Ti3Mn5In (Imm2) by vdW-DF-cx (remark: doubtful: it includes the strain energy of another functional's geometry) -> alloy formation enthalpy from the I4/mmm parent compounds Ti8In and Mn8In -140.0 meV/atom